Simulation summary

the gas-phase oxidative addition Pt(CH2CHCH2)2 + GeH4 → PtH(CH2CHCH2)2(GeH3)
functional: ωB97X-D3(BJ)
Pt Hirshfeld charge (first reactant): 0.27 e
separation between the Ge and H atoms of the second reactant's reacting bond: 1.53 Å
MBO of the reacting Ge–H bond in reactant 2: 0.96
germanium partial charge in reactant 2 (Hirshfeld scheme): 0.24 e

the gas-phase oxidative addition PtCl2(CO) + GeH4 → PtH(GeH3)Cl2(CO)
functional: ωB97X-D3(BJ)
Pt Hirshfeld charge (first reactant): 0.41 e
separation between the Ge and H atoms of the second reactant's reacting bond: 1.53 Å
MBO of the reacting Ge–H bond in reactant 2: 0.96
germanium partial charge in reactant 2 (Hirshfeld scheme): 0.24 e